Calculated properties

DD-PBE0 on HSE06 geometries gives N incorporated on the O sublattice paired with Si incorporated on the Hf sublattice in m-hafnium dioxide (charge 0, spin 1/2, on the O site with 4 Hf at a mean 2.20 Å, about C1 symmetry, nucleus: Hf with 6 O at 2.01 to 2.30 Å and 1 N at 2.38 Å, 2.38 Å from the atom with the most spin) (remark: this charge is never the stable one; the isotropic part lacks core polarization) an isotropic ¹⁷⁷Hf hyperfine coupling a of -3.51 MHz and an axial ¹⁷⁷Hf hyperfine coupling b (A∥ = a + 2b) of 1.03 MHz.